Simulation summary

revTPSS gives the (110) surface of Li2SiO3 (space group Cmc21) (14.0 Å film) a calculated smallest direct gap of 4.638 eV.

HISS gives a phosphorus substitutional on nitrogen in a sheet of HfNAt (1 out of 8) a calculated widest gap near the Fermi level of 2.128 eV and a calculated gap between filled and empty levels of 2.128 eV.

r2SCAN+SOC predicts that the (111) face of Hf6Zr2N (space group Fm-3m, no. 225) (d_slab = 5.1 Å) has a density of states within about 0.2 eV of the Fermi level of 1.368 states/eV per atom.

PBEsol predicts that a neutral Li interstitial in ScAuO3 (space group Cmmm) (30-atom cell) has a net spin moment of the cell of 1 μB and a largest spin moment on one atom of 0.417 μB.

PET-OMAD-S (machine-learned potential) predicts that a neutral missing magnesium atom in RbMg4Bi3 (space group P4/mmm, no. 123) (32-atom cell, chemical potentials of the pure elements) has a formation energy of 1.57 eV.

GAM predicts that the (010) face of Co2Pt2Cu (space group Imm2, no. 44) (d_slab = 5.4 Å) has a net magnetic moment of 0.94 μB/atom.

BEEF-vdW gives a germanium substitutional on gallium in Hf2GaC (space group R3m, no. 160) (1 out of 7) a density of states within about 0.4 eV of the Fermi level of 0.339 states/eV per atom.

HSE06 predicts that the (010) surface of Sc6Au5Ag (space group Cmmm) (14.3 Å film) has a work function of 3.71 eV.